Calculated properties

With r2SCAN+rVV10, we obtain for SrSn2As2(0001) deposited on MgO(100) (remark: this method failed a lab check: work of separation) an ideal work of separation of 0.317 J/m^2.

With r2SCAN+rVV10, we obtain for CdTe(110) deposited on Na2Se(110) an ideal work of separation of 0.756 J/m^2, a smallest cross-interface atomic separation of 2.72 angstrom and a potential step due to the interface dipole of 1.38 eV.

Calculations on YBiHf2O8 (space group P-1, triclinic) with DFT (PBEsol) yield a net magnetic moment μ of 0.0 μ_B/atom.

Calculations on LaLuO3(001) deposited on CuAlSe2(101) with r2SCAN+rVV10 yield an ideal work of separation of 1.59 J/m^2, a smallest cross-interface atomic separation of 1.73 angstrom and a potential step due to the interface dipole of -2.07 eV.

Calculations on In0.875Ga0.125As/AlAs0.25Sb0.75 on In0.375Al0.625As(001) with HSE06 + SOC yield a conduction band offset (second layer relative to the first layer) of 0.943 eV, a valence band offset (first layer relative to the second layer) of -0.159 eV, a calculated Eg(first layer) of 0.376 eV and a calculated Eg(second layer) of 1.16 eV.

Calculations on Hf2AlN (space group R-3m, rhombohedral) (partner: Mg(0001)) with DFT (r2SCAN) yield a work of adhesion Wad on Mg(0001) (r2SCAN) of 2.79 J/m^2 and a r2SCAN wetting ratio with Mg(0001) of 2.28.

With r2SCAN+rVV10, we obtain for F-43m BN(110) on Pmc21 AlGaN2(100) [wurtzite (11-20)] an ideal work of separation of 1.26 J/m^2, a smallest cross-interface atomic separation of 1.45 angstrom and a potential step due to the interface dipole of 0.980 eV.

With r2SCAN+rVV10 with HSE06 band edges, we obtain for P42/mnm ZnF2(100) on P-43m Cu3NbSe4(110) a valence band offset (film relative to the substrate) of -4.34 eV and a conduction band offset (film relative to the substrate) of -0.336 eV.

Calculations on Ibam SiS2(010) on Fm-3m CaF2(110) with r2SCAN+rVV10 yield an ideal work of separation of 0.216 J/m^2, a smallest cross-interface atomic separation of 3.08 angstrom and a potential step due to the interface dipole of 0.0751 eV.

With r2SCAN+rVV10 with HSE06 band edges, we obtain for Fm-3m NaCl(100) on Pnma AlO2H(100) a valence band offset (film relative to the substrate) of 0.265 eV and a conduction band offset (film relative to the substrate) of -0.900 eV.

Calculations on a LiCl(100)/BeSe(110) heterostructure, fit 2 with r2SCAN+rVV10 with HSE06 band edges yield a valence band offset (film relative to the substrate) of -2.67 eV and a conduction band offset (film relative to the substrate) of 1.89 eV.

Calculations on NbAs(101) deposited on ε-GaSe(0001) with r2SCAN+rVV10 yield a smallest cross-interface atomic separation of 2.87 angstrom and a potential step due to the interface dipole of 0.438 eV.

With r2SCAN+rVV10, we obtain for Ta2Ni2RuSi (space group Cmcm) (partner: Al(111)) a r2SCAN+rVV10 work of adhesion Wad with Al(111) of 4.50 J/m^2 and a Wad/W_coh with Al(111) (r²SCAN+rVV10) of 2.05.

With DFT (r2SCAN), we obtain for Sb on Ge(110) an areal energy density of the interface of 0.443 J/m^2.

With r2SCAN+rVV10, we obtain for BaF2(111) deposited on CsCuO(010), fit 3 an ideal work of separation of 0.307 J/m^2, a smallest cross-interface atomic separation of 2.72 angstrom and a potential step due to the interface dipole of 1.43 eV.

Calculations on the (301) surface of ErOsIr (space group Imma, orthorhombic) with DFT (r2SCAN) yield a surface energy γ of 2.3 J/m^2.

Calculations on Ba6Y2Ti4O17 (space group P63/mmc) with G0W0 with spin-orbit coupling yield a calculated Eg of 4.9 eV.

With r2SCAN+rVV10, we obtain for Pd(100) deposited on NbC(100) an ideal work of separation of 3.26 J/m^2, a smallest cross-interface atomic separation of 2.11 angstrom and a work function of the film minus that of the substrate of 1.40 eV.

Calculations on Mo(110) deposited on WB(001), fit 2 with r2SCAN+rVV10 yield an ideal work of separation of 5.73 J/m^2, a smallest cross-interface atomic separation of 2.25 angstrom and a work function of the film minus that of the substrate of 0.0579 eV.

Calculations on SrLa5Al5MoO18 (space group P4mm, tetragonal) with DFT (r2SCAN) yield a compression modulus of 203 GPa.

With r2SCAN+rVV10, we obtain for K2SiF6(110) deposited on Sr2Ta2O7(010) an ideal work of separation of 0.527 J/m^2, a smallest cross-interface atomic separation of 2.43 angstrom and a potential step due to the interface dipole of 0.288 eV.

Calculations on a NaTaO3/AgTaO3 heterostructure (substrate: LaGaO3(001)) with a dielectric-dependent hybrid + SOC yield a valence band offset (first layer relative to the second layer) of -0.931 eV, a calculated Eg(first layer) of 4.48 eV and a calculated Eg(second layer) of 3.27 eV.

With r2SCAN+rVV10 with HSE06 band edges, we obtain for a HfSi(110)/AlGaN2(010) [wurtzite (10-10)] stack, fit 2 (remark: this method failed a lab check: a barrier's change between two metals on one substrate) a Schottky barrier height for electrons of 1.87 eV and a Schottky barrier height for holes of 2.51 eV.

With DFT (r2SCAN), we obtain for the a-SiO2/a-HfO2 heterostructure with a ternary oxide interlayer of 75 cation% Na and 25 cation% Dy (remark: a learned potential made the glass) an increase in stack thickness of 1.80 angstrom and a (E − E_crystalline oxide) per cation of -0.958 eV.